DFT results

Q: What does HSE06 give for TiAl2 (space group Cmcm) (on the lattice of TiSi2)?
A: The density of states within about 0.2 eV of the Fermi energy is 0.391 states/eV per atom.

Q: What does optB88-vdW give for Hf2Pt2Co2ZnGa (space group P-4m2)?
A: The density of states within about 0.2 eV of the Fermi energy is 0.677 states/eV per atom, the spin polarisation near the Fermi level is -22.89 % and the largest local spin magnetic moment μ$_{spin}$ is 0.914 μ_B.